DFT results

## platinum aluminum germanide (Pt$_{7}$AlGe$_{2}$) (#139)
r2SCAN meta-GGA results
density of states within about 0.4 eV of the Fermi level: 0.402 states/eV per atom

## Mn-Fe-Ni compound Mn$_{3}$Fe$_{3}$Ni (#160), Cu$_{Fe}$ defect (next to 6 Fe, 5 Mn and 3 Ni), on 1 of 12 sublattice sites
GGA-PBEsol results
remark: doubtful
density of states within about 0.4 eV of the Fermi level: 1.179 states/eV per atom
spin polarisation near the Fermi level: 11.16 %
net spin moment of the cell: 30.57 μB
largest spin moment on one atom: 2.326 μB

## Zr-Ti-Pd compound ZrTiPd (#107), Sc$_{Ti}$ defect, on 1 of 9 sublattice sites
r²SCAN-L results
density of states within about 0.4 eV of the Fermi level: 0.816 states/eV per atom

## niobium titanium carbide (Nb$_{3}$Ti$_{5}$C$_{8}$) (#160), B$_{C}$ defect (site 2 of 8), dopant: B, 12.5%
vdW-DF results
density of states within about 0.4 eV of the Fermi level: 0.268 states/eV per atom

## Sr-Ir-Zn compound Sr$_{2}$IrZn (#160)
r2SCAN meta-GGA results
density of states within about 0.4 eV of the Fermi level: 0.562 states/eV per atom

## HfTi$_{4}$C$_{2}$N$_{3}$ (#160), S$_{C}$ defect (next to 6 Ti), on 1 of 8 sublattice sites
r²SCAN+SOC results
density of states within about 0.4 eV of the Fermi level: 0.335 states/eV per atom

## V$_{2}$MnGeN (#140)
GGA-PBEsol results
density of states within about 0.4 eV of the Fermi level: 0.734 states/eV per atom
spin polarisation near the Fermi level: -20.22 %
largest spin moment on one atom: 2.269 μB

## Ca-Rh-Pt-Sn compound Ca$_{2}$RhPt$_{3}$Sn$_{4}$ (#115), neutral v$_{Pt}$ defect (4-fold site), 30-atom simulation cell
HSE06 hybrid DFT results
density of states within about 0.4 eV of the Fermi level: 0.361 states/eV per atom

## niobium sulfide (NbS$_{2}$) (#63)
MS-PBEl results
density of states within about 0.4 eV of the Fermi level: 0.692 states/eV per atom

## Hf$_{4}$Zr$_{2}$C$_{3}$N$_{3}$ (#25), neutral v$_{Zr}$ defect (site 2 of 2), 24-atom simulation cell
r2SCAN meta-GGA results
density of states within about 0.4 eV of the Fermi level: 0.124 states/eV per atom

## Pb2ZnHgTe4 (P2/m)
r2SCAN meta-GGA results
density of states within about 0.4 eV of the Fermi level: 0.245 states/eV per atom

## yttrium indium nitride (Y$_{3}$InN$_{2}$) (#194)
r2SCAN meta-GGA results
density of states within about 0.4 eV of the Fermi level: 0.340 states/eV per atom

## purple plague (AuAl$_{2}$) (#225), Hf$_{Au}$ defect, dopant: Hf, 6.25%
r2SCAN meta-GGA results
remark: doubtful: the k-mesh, or the interpolation on it, may be too coarse
density of states within about 0.4 eV of the Fermi level: 0.298 states/eV per atom

## Sc-Ni-In compound Sc$_{4}$NiIn$_{3}$ (#123)
GGA-PBEsol results
density of states within about 0.4 eV of the Fermi level: 0.708 states/eV per atom
spin polarisation near the Fermi level: 8.51 %
largest spin moment on one atom: 0.317 μB

## barium iridium platinum germanide (Ba$_{2}$IrPt$_{3}$Ge$_{4}$) (#115)
TM results
density of states within about 0.4 eV of the Fermi level: 0.560 states/eV per atom

## InTe-II, Ta$_{In}$ defect, on 1 of 16 sublattice sites
AM05 results
density of states within about 0.4 eV of the Fermi level: 0.439 states/eV per atom

## Ca6Pd2Ge (P31m), neutral C interstitial, 27-atom cell
HSE06 hybrid DFT results
density of states within about 0.4 eV of the Fermi level: 0.394 states/eV per atom

## Sc-Ir-Sn compound Sc$_{5}$Ir$_{6}$Sn (#12)
r²SCAN+SOC results
density of states within about 0.4 eV of the Fermi level: 0.300 states/eV per atom

## barium magnesium lead oxide (Ba$_{6}$MgPbO$_{2}$) (#225)
HSE06 hybrid DFT results
density of states within about 0.4 eV of the Fermi level: 0.609 states/eV per atom
shear modulus (Hill average): 11.40 GPa
Young's modulus (Hill average): 30.56 GPa
highest zone-centre vibration of the computed cell: 247.4 cm⁻¹
Poisson's ratio (Hill average): 0.341
longitudinal speed of sound in a polycrystal: 2.980 km/s

## hexagonal GaTe (#194)
rVV10 results
density of states within about 0.4 eV of the Fermi level: 0.043 states/eV per atom

## Hf-Zr-Fe compound Hf$_{2}$ZrFe$_{9}$ (#166), Nb$_{Zr}$ defect, on 1 of 4 sublattice sites
r2SCAN meta-GGA results
density of states within about 0.4 eV of the Fermi level: 0.517 states/eV per atom
spin polarisation near the Fermi level: -16.18 %
net spin moment of the cell: 72.4 μB
largest spin moment on one atom: 2.617 μB

## Ti-Cu-Al compound Ti$_{6}$CuAl (#187), neutral Ti$_{i}$ defect, 24-atom simulation cell
HSEsol results
density of states within about 0.4 eV of the Fermi level: 0.737 states/eV per atom

## Sc4AsSb3 (Cmmm), Sn substituting for Sb (site 2 of 2), 1 in 12
r2SCAN meta-GGA results
density of states within about 0.4 eV of the Fermi level: 0.194 states/eV per atom

## zirconium titanium chromium nitride (Zr$_{2}$Ti$_{3}$CrN$_{6}$) (#2), Sc$_{Zr}$ defect, on 1 of 4 sublattice sites
GGA-PBEsol results
density of states within about 0.4 eV of the Fermi level: 0.392 states/eV per atom
spin polarisation near the Fermi level: -3.72 %
net spin moment of the cell: 3.072 μB
largest spin moment on one atom: 1.747 μB